Zr2Pt3S5Se5 (space group P3m1); rVV10 (remark: doubtful: the average over energy may be far from the value at the Fermi level itself, and can even change the other way); density of states within about 0.4 eV of the Fermi level: 0.161 states/eV per atom
orthorhombic MoTi$_{2}$C$_{3}$ (space group No. 62); r²SCAN; density of states within about 0.4 eV of the Fermi level: 0.329 states/eV per atom
Sr2In2Bi2As (space group C2/m), neutral As vacancy, 28-atom cell; r2SCAN+SOC; density of states within about 0.4 eV of the Fermi level: 0.371 states/eV per atom
monoclinic Hf$_{4}$In$_{2}$ScN$_{7}$ (space group No. 12), Pb$_{\mathrm{In}}$, 1 in 4; HSE; density of states within about 0.4 eV of the Fermi level: 0.132 states/eV per atom
tetragonal AgNbGe$_{2}$ (space group No. 129); HSE; density of states within about 0.4 eV of the Fermi level: 0.250 states/eV per atom
Y2GaSnGe (space group P21/m), Al substituting for Ga, 1 in 6; GGA-PBEsol; density of states within about 0.4 eV of the Fermi level: 0.542 states/eV per atom
Hf5Co2Sb (space group Fmmm), Mo substituting for Hf (3-fold site), 1 in 20; HSE12s; density of states within about 0.4 eV of the Fermi level: 0.679 states/eV per atom
tetragonal YLa$_{2}$MgN (space group No. 123), V$_{\mathrm{Mg}}^{×}$, 30-atom cell; r²SCAN; density of states within about 0.4 eV of the Fermi level: 0.835 states/eV per atom